DFT results

At the r2SCAN level, Np3Si2 (neptunium silicide) (P4/mbm, No. 127) shows a volume of 24.0 Å3/atom.